1. an O vacancy with 2 N in place of 2 O beside it near the interface of amorphous Al2O3 on amorphous InGaZn4O7, 0.1 Å into the amorphous Al2O3 from interface 1: TASK (remark: one site in one model; a metastable level in HSE06; involves a charge at which two N have bonded as N2 or its anion; the defect moves or rebonds away from this site; includes a wider rearrangement of the stack; the same calculation in HSE06 missed its lab check) Fermi level above the amorphous InGaZn₄O₇ VBM at which charge states +3 and +2 have equal formation energy 1.10 eV
2. defect complex of an oxygen vacancy and an added hydrogen atom near the a-HfO₂/a-InGaZn₄O₇ heterointerface, distance from interface 1 into the amorphous HfO₂: 1.8 Å: HISS (remark: one site in one model; one charge is only metastable; the passivant doesn't stay bonded at the defect; the defect moves or rebonds away from this site; includes a wider rearrangement of the stack; the same calculation in HSE06 missed its lab check) Fermi level above the amorphous InGaZn₄O₇ VBM at which charge states +3 and +2 have equal formation energy 6.34 eV